First-principles data

With transition-state theory on optB88-vdW//r2SCAN+rVV10 (no better than guessing on published processes), we obtain for the initial uptake of (diisopropylamino)silane after the inhibitor aniline (100 Pa; a layer with a one-molecule gap in each cell wherever it stays) on clean Cu(111) vs. methylated amorphous SiO2 as a proxy for SiOCH, with Si-CH3 and OH densities of 2.8 and 1.4 nm⁻² (at 10 Pa precursor) (remark: r2SCAN+rVV10 missed its lab check on sticking probabilities; first steps on ideal surfaces, not a film's selectivity; one patch of a glass that a learned potential made; the slab may have a lower form; this approach missed its lab check on selectivity; uptake on Cu(111) is rough; uptake on SiOCH is rough) a log10[uptake rate on Cu(111) / uptake rate on SiOCH] at 150 °C of 0.7, a log10[uptake rate on Cu(111) / uptake rate on SiOCH] at 250 °C of 1.8 and a log10[uptake rate on Cu(111) / uptake rate on SiOCH] at 350 °C of 2.6.